| Compound | System | Theory | Remark | Result |
|---|---|---|---|---|
| O_Cu in Cu(100) (site depth 5.4 Å) | O does not stay on-site when relaxed | RPBE on rescaled rev-vdW-DF2 geometries | the same calculation in rev-vdW-DF2 missed its lab check on pure metals | energy to replace one copper atom with oxygen, using gaseous H2O minus H2 as the source and solid copper as the sink 2.90 eV |
| Ag in place of one Si atom in the top plane of the Si-terminated Mo3Si(110) surface | - | BEEF-vdW on rescaled rev-vdW-DF2 geometries | the same calculation in rev-vdW-DF2 missed its lab check on pure metals | substitutional energy of Ag at the Si site (μ_Ag and μ_Si from the pure solids) 1.64 eV; energy of the impurity at this site relative to the same kind of site 3.2 Å deep (negative means more stable here) -1.14 eV |
| Ni/Si-terminated NiSi(010) with one Si atom in the outermost plane replaced by F | cell edges b₀ < a₀ < c₀, F sits off the site in the optimized structure | BEEF-vdW on rescaled rev-vdW-DF2 geometries | the same calculation in rev-vdW-DF2 missed its lab check on pure metals; metastable, as the impurity lies lower away from the site | E_sub (F from HF(g) − ½H2(g), Si to Si(s)) 0.14 eV; energy of the impurity at this site relative to the same kind of site 5.0 Å deep (negative means more stable here) -2.49 eV |
| Ir_Ti in TiSi2(111) (C54 phase, Si-terminated, site depth 1.8 Å) | lattice constants ordered a < b < c | BEEF-vdW on rescaled rev-vdW-DF2 geometries | the same calculation in rev-vdW-DF2 missed its lab check on pure metals; the clean surface is partly reconstructed | substitutional energy of Ir at the Ti site (μ_Ir and μ_Ti from the pure solids) 0.79 eV; energy of the impurity at this site relative to the same kind of site 4.7 Å deep (negative means more stable here) -0.14 eV |
| Cu_Ta in Ta(110) (site depth 2.2 Å) | - | rev-vdW-DF2 | this method missed its lab check on pure metals | substitutional energy of Cu at the Ta site (μ_Cu and μ_Ta from the pure solids) 0.92 eV; energy of the impurity at this site relative to the same kind of site 4.6 Å deep (negative means more stable here) 0.31 eV |
| substitutional Ge on one Si site 5.6 Å below the Si-terminated ZrSi2(021) surface | axes c < a < b | BEEF-vdW on rescaled rev-vdW-DF2 geometries | the same calculation in rev-vdW-DF2 missed its lab check on pure metals | substitutional energy of Ge at the Si site (μ_Ge and μ_Si from the pure solids) 0.25 eV |
| Pt on Pd's site in amorphous Pd78Cu6Si16 | mean over sites | PBEsol on r2SCAN geometries | not checked against measurements; a learned potential made the glass | ΔE_sub, reference: bulk Pt, bulk Pd 0.03 eV |
| W in place of one Mo atom 0.7 Å below the Mo(111) surface | - | RPBE on rescaled rev-vdW-DF2 geometries | the same calculation in rev-vdW-DF2 missed its lab check on pure metals | substitutional energy of W at the Mo site (μ_W and μ_Mo from the pure solids) 0.11 eV; energy of the impurity at this site relative to the same kind of site 5.2 Å deep (negative means more stable here) 0.09 eV |
| substitutional Ag at a top-layer Al site of the Al-terminated Al3Ti(110) surface | - | r2SCAN+rVV10 on rescaled rev-vdW-DF2 geometries | the same calculation in rev-vdW-DF2 missed its lab check on pure metals | substitutional energy of Ag at the Al site (μ_Ag and μ_Al from the pure solids) 0.69 eV; energy of the impurity at this site relative to the same kind of site 5.4 Å deep (negative means more stable here) -0.47 eV |
| In in place of one Ta atom 1.2 Å below the Si-terminated TaSi2(10-12) surface | In relaxes off the site | r2SCAN+rVV10 on rescaled rev-vdW-DF2 geometries | the same calculation in rev-vdW-DF2 missed its lab check on pure metals | E_subst for In replacing Ta, with μ(In) = E(InH3, gas) − (3/2)E(H2, gas) and μ(Ta) = E(solid Ta) per atom -0.49 eV; energy of the impurity at this site relative to the same kind of site 4.2 Å deep (negative means more stable here) -3.12 eV |
| substitutional Hf at a lattice site 4.6 Å below the stepped Ir(211) surface | - | BEEF-vdW on rescaled rev-vdW-DF2 geometries | the same calculation in rev-vdW-DF2 missed its lab check on pure metals | substitutional energy of Hf at the Ir site (μ_Hf and μ_Ir from the pure solids) -2.23 eV |
| one Sb dopant at a first-layer Ru lattice site of the Ru(0001) slab | - | rev-vdW-DF2 | this method missed its lab check on pure metals | E_subst for Sb replacing Ru, with μ(Sb) = E(SbH3, gas) − (3/2)E(H2, gas) and μ(Ru) = E(solid Ru) per atom -3.24 eV; energy of the impurity at this site relative to the same kind of site 4.2 Å deep (negative means more stable here) -2.80 eV |
| substitutional O on one Al site 1.1 Å below the Al-terminated Al3Ta(110) surface | O does not stay on-site when relaxed | BEEF-vdW on rescaled rev-vdW-DF2 geometries | the same calculation in rev-vdW-DF2 missed its lab check on pure metals; metastable, as a structure with a displaced host atom lies lower | energy to replace one aluminum atom with oxygen, using gaseous H2O minus H2 as the source and solid aluminum as the sink 1.10 eV; energy of the impurity at this site relative to the same kind of site 4.0 Å deep (negative means more stable here) -1.15 eV |
| one bromine atom substituting for silicon in the uppermost plane of the silicon-terminated (112) face of tetragonal MoSi2 | Br does not stay on-site when relaxed | BEEF-vdW on rescaled rev-vdW-DF2 geometries | the same calculation in rev-vdW-DF2 missed its lab check on pure metals; metastable, as the impurity lies lower away from the site | E_sub (Br from HBr(g) − ½H2(g), Si to Si(s)) -0.37 eV; energy of the impurity at this site relative to the same kind of site 4.4 Å deep (negative means more stable here) -4.39 eV |
| B in place of one Ni atom 3.8 Å below the Si-terminated NiSi2(111) surface | - | BEEF-vdW on rescaled rev-vdW-DF2 geometries | the same calculation in rev-vdW-DF2 missed its lab check on pure metals | B-for-Ni substitutional energy with μ(B) = E(BH3, gas) − (3/2)E(H2, gas) and μ(Ni) = E(FM bulk Ni) per atom 2.19 eV |
| W substituting for one Ti atom at a depth of 4.2 Å in Al-terminated γ-TiAl(110) | Miller indices in the 4-atom cell setting | rev-vdW-DF2 | this method missed its lab check on pure metals | substitutional energy of W at the Ti site (μ_W and μ_Ti from the pure solids) 0.67 eV |